1. decomposition of MoF6* to MoF5* + F* over silicon-terminated tetragonal MoSi2(112) with preadsorbed chlorine (6.5 atoms/nm²), surface cell area 1.24 nm²: harmonic transition-state theory on optB88-vdW//rev-vdW-DF2 (remark: the same calculation in rev-vdW-DF2 missed its lab check on clean surfaces' barriers; the surface itself rearranges; the layer rearranges into a higher form than its reference, and a lower one may exist; may include a further rebuilding of the surface; may be too fast, as any rise to the separated fragments isn't counted) log10 of the forward rate constant in s⁻¹ (200 °C) 10.1, log10 of the forward rate constant in s⁻¹ (300 °C) 10.5, log10 of the forward rate constant in s⁻¹ (400 °C) 10.7